trigonal Ga$_{5}$AlAs$_{4}$Sb$_{2}$ (P3m1, #156), zinc on the gallium site (Zn$_{\mathrm{Ga}}$) (site 1 of 5), 1 out of 20 / HSE06 hybrid DFT / computed maximum bandgap in the neighbourhood of the Fermi energy 0.530 eV / computed energy gap between occupied and unoccupied states 0.000 eV
tetragonal BaSrLa$_{2}$Al$_{4}$O$_{12}$ (I4/mmm, #139) / SevenNet-l3i5 (machine-learned potential) / ΔE$_{f}$ -2.94 eV atom⁻¹
V3S4 (P63/m), Cl substituting for S (4-fold site), 12.5% Cl / DFT (PBEsol) / N(E) within ~0.4 eV of E$_{F}$ 0.521 states/eV per atom
rhombohedral VCo$_{2}$Si$_{3}$ (R3m, #160), manganese on the cobalt site (Mn$_{\mathrm{Co}}$) (next to 5 Si and 3 V), 1 out of 8 / r2SCAN meta-GGA / energy of substitution 1.61 eV
SrCuO2 (Cmcm), Mn substituting for Cu, 1 in 8 / r2SCAN+rVV10 / N(E) within ~0.4 eV of E$_{F}$ 0.158 states/eV per atom / maximum spin magnetic moment on a single atom 3.340 μB
monoclinic Bi$_{3}$AsSe$_{2}$ (C2/c, #15) / DFT (PBEsol) / ΔE$_{f}$ -0.14 eV atom⁻¹
MnNi$_{3}$Ga, slab cut parallel to the (110) plane, thickness ≈ 8 Å, indices referred to the ordered cell / HISS (remark: doubtful) / work function φ 4.32 eV
orthorhombic Ag$_{3}$TeSe$_{4}$ (110) (Pmn2$_{1}$, #31), slab thickness = 11.0 Å / HSE06 hybrid DFT / electron affinity χ 5.17 eV
cubic V$_{3}$Al$_{2}$C (P4$_{1}$32, #213), nitrogen on the carbon site (N$_{\mathrm{C}}$), 1 out of 4 / optB86b-vdW (remark: doubtful: it includes the strain energy of another functional's geometry) / energy of substitution -1.65 eV
PdNi5Te4Se4 (Imm2) / r2SCAN meta-GGA / crystal density 7.240 g/cm³ / nearest-neighbor distance averaged over all atoms 2.429 Å / a-axis length 7.230 Å / cell length b 7.477 Å / lattice parameter c 10.40 Å / average nearest-neighbor distance around Se (CN = 4) 2.425 Å
monoclinic Be$_{2}$Ge$_{2}$PAs$_{3}$ (C2, #5) / GAM / ΔE$_{f}$ 0.08 eV atom⁻¹
LaYSc2O6 (Pmn21), (010) surface, 11.5 Å film / HISS+SOC / electron affinity χ 1.60 eV
orthorhombic Y$_{2}$Sc$_{3}$InN$_{6}$ (Pmm2, #25), neutral missing scandium atom (v$_{\mathrm{Sc}}$) (site 3 of 3), 24-atom cell, μ$_{i}$ = μ$_{i}$(pure element) / SevenNet-0 (machine-learned potential) / energy of formation 6.97 eV
cubic ThNiPb (F$\bar{4}$3m, #216) / TM (remark: doubtful: the gap is so narrow that the bands may be inverted) / directionally averaged hole effective mass (harmonic mean) 0.307 mₑ
tetragonal NaLaTiO$_{4}$ (100) (P4/nmm, #129), slab thickness = 3.7 Å / HSE06 hybrid DFT / VBM depth below vacuum 6.57 eV
Fe2Co3Pt4 (C2/m) / EV93 / N(E) within ~0.2 eV of E$_{F}$ 0.831 states/eV per atom / spin polarization near the Fermi level -57.26 % / maximum spin magnetic moment on a single atom 3.009 μB